## Si(001)-2×1 with adsorbed H on all spectator sites, band of the Ge-H stretch of GeH2 bonded to two Si (the lower in wavenumber of 2 such; one mode per cell) at the reacting site before the step Cl* + H* → HCl(g) (with both atoms from the first of two neighbouring top atoms that aren't dimerised (SiH-Cl and GeH-H); each site atom also has an outer H), 2.4 nm² cell
r2SCAN+rVV10 results
remark: not checked against measurements; this method's intensities are noisy on Si and Ge, and weak ones by twofold or more
IR band intensity per simulation cell (electric field along the surface normal): 5.0 km/mol

## α-cristobalite SiO2(101) with 4.9 Si-CH3 per nm², band of the antisymmetric deformation of CH3 bonded to Si (16 modes per cell), 1.6 nm² cell
r2SCAN+rVV10 results
remark: not checked against measurements
IR band intensity per simulation cell (electric field along the surface normal): 3.1 km/mol